First-principles data

We ran rev-vdW-DF2 on the reaction Ni(CH2CHCH2)2* → Ni(CH2CHCH2)(CH2CCH2)* + H* on Ni-terminated δ-Ni2Si(100) (axes b < a < c) precovered with 7.6 H per nm² (periodic surface cell of 1.05 square nanometres) (remark: the layer rearranges into a higher form than its reference, and a lower one may exist; the barrier may be too low, as DFT didn't follow the whole path) and found that its C-H distance in the transition state (breaking bond) is 1.86 Å, its magnitude of the transition state's imaginary frequency (rigid slab) is 416 cm-1, its net Bader charge on the adsorbate in the transition state is -0.28 e and its zero-point correction to the forward barrier is -0.15 eV.

We ran harmonic transition-state theory on rev-vdW-DF2 on the elementary step Ir(hfac)(CO)₂* → Ir(CF₃C(O)CC(CF₃)O)(CO)₂* + H* on Al-precovered Ir(211) (4.4 Al/nm²) (1.82 nm² cell, hfac: hexafluoroacetylacetonate) (remark: this method missed its lab check on clean surfaces' barriers; the barrier may be too high, as the path starts above the reactants' lowest state; may be too fast, as any rise to the separated fragments isn't counted) and found that its log10 of the reaction probability per collision from the gas (300 °C) is 0.0.

When interstitial-type O defect near the boundary of non-crystalline HfO₂ on non-crystalline Al₂O₃ (in amorphous Al₂O₃, 1.7 Å away from interface 1, relaxed coordination 2 × Al + 1 × Hf in charge state +2 and 3 × Al in charge state -2) is calculated with HSE06 hybrid DFT (remark: one site in one model; the defect moves or rebonds away from this site; its depth differs with its charge; this method missed its lab check; includes rebonding), the vertical level above valence band of amorphous HfO2 (charge +1 to 0) is 2.93 eV, the relaxation energy after the vertical transition (charge +1 to 0) is 1.82 eV and the mass-weighted displacement ΔQ between the charge states (+1/0) is 20.5 amu^½ Å.

We ran ωB97M-V//r2SCAN+rVV10 on GaMe3 adsorbed on GaAs(100)-(2×2), ending in As dimers with one H each (coverage 0.78 per nm², intact) (remark: not checked against measurements) and found that its adsorption energy (negative if bound) is -0.82 eV.

When gaseous BiF5 (name: bismuth pentafluoride) is calculated with binary-encounter-Bethe (BEB) theory on G0W0 levels//ωB97X-D3(BJ) (remark: not checked against measurements), the total electron-impact ionization cross section at 500 eV is 5.56 Å² and the total electron-impact ionization cross section at 1000 eV is 3.54 Å².

We ran r2SCAN ΔSCF on r2SCAN+rVV10 geometries on a C atom (bonded to H, 2 C and Ru; C-C 1.49 to 1.50 Å, C-Ru 2.16 Å) of intact adsorbed RuCp2 on bare Rh(111) slab (at a coverage of 1.01/nm²) (remark: not checked against measurements; partly dissociated, with a bond stretched by over 18%; at best metastable, as a reacted form is lower) and found that its core-level C 1s binding-energy shift (relative to C bonded to H, 2 C and Ru in gaseous RuCp2, after adding the adsorbate-free surface's work function) is -1.32 eV, its initial-state part of the C 1s shift (relative to C bonded to H, 2 C and Ru in gaseous RuCp2, after adding the adsorbate-free surface's work function) is 1.22 eV and its final-state (screening) part of the C 1s shift (relative to C bonded to H, 2 C and Ru in gaseous RuCp2, after adding the adsorbate-free surface's work function) is -2.54 eV.

When the aqueous oxidation of the Si-H bond of Si(OH)3-H by peracetic acid with HF (3 additional explicit water molecules, 1 M preassociated etchant, stepwise oxidation) is calculated with ωB97M-V/SMD//B3LYP-D4 (remark: this method missed its lab check), the Gibbs energy of the reactant complex relative to the separated reactants (25 °C) is 16.9 kJ/mol, the Gibbs energy of the first transition state relative to the separated reactants (Si-O forms and 2 H transfers, 25 °C) is 68.1 kJ/mol, the Gibbs energy of the intermediate relative to the separated reactants (adduct, 25 °C) is 63.2 kJ/mol, the Gibbs energy of the second transition state relative to the separated reactants (H-O forms, Si-H breaks and O-O breaks, 25 °C) is 103.3 kJ/mol and the Gibbs energy of the product complex relative to the separated reactants (25 °C) is -458.1 kJ/mol.

We ran RPBE//r2SCAN+rVV10 on a neutral Be atom on In's site in clean (2×2)-reconstructed InN(0001) with indium adatoms (1.30 nm² simulation cell) (remark: r2SCAN+rVV10 missed its lab check; includes a rearrangement of the surface; its electronic state is in doubt; the polar slab has an unscreened field; the reference's carrier lies at the surface, so it depends on that one's depth) and found that its segregation energy from the fifth atomic layer to an adatom's place (negative if favourable) is 1.30 eV.